First-principles data

Formula; Case; Theory; Remark; Result
V_N defect in the vicinity of the interface between hBN and the WSe2 monolayer; 5.1 Å into the h-BN from interface 1, at a site bonded to 3 B; r²SCAN+rVV10; "one site in one model; shallow levels aren't counted; includes a wider rearrangement of the stack"; lowest-energy charge state throughout the monolayer WSe2 gap 1 e
sinoite (disilicon dinitride oxide); (F_O + N_O) complex, charge +1, spin 1/2, about Cs symmetry, nucleus: N with 3 Si at 1.68 to 1.74 Å, 2.64 Å from the atom with the most spin, mean of 2 alike; DD-PBE0 on HSE06 geometries; -; "isotropic ¹⁴N hfcc 8.89 MHz; nitrogen-14 anisotropic hyperfine parameter (A∥ − a)/2 2.43 MHz; ¹⁴N quadrupole coupling constant e²qQ/h -1.89 MHz; net spin within the atom's Voronoi cell 0.041 electrons"
amorphous gallium-zinc oxide (5:1 Ga:Zn); "O atom (bonded to 1 Ga and 2 Zn; 3.05 Å from the defect) at interstitial H (charge +1; as a hydroxyl; nearest metals Ga at 2.3 Å, Ga at 2.5 Å, Zn at 2.6 Å, Ga at 2.6 Å and Zn at 3.1 Å)"; LAK on r²SCAN geometries; "such values missed their lab check; a learned potential made the glass"; ¹⁷O quadrupole coupling constant (C_Q) 5.63 MHz
bare GaN(10-10); ordered monolayer of the amine C8H19N (R-NH2 → RNH2*, R = octyl), 2.43 molecules per nm², 2 per cell; BEEF-vdW on rev-vdW-DF2 geometries; "not checked against measurements; protons moved, so the layer isn't quite the equation's product"; reaction energy per molecule relative to the uncoated surface and gas-phase molecules (negative = favorable) -2.02 eV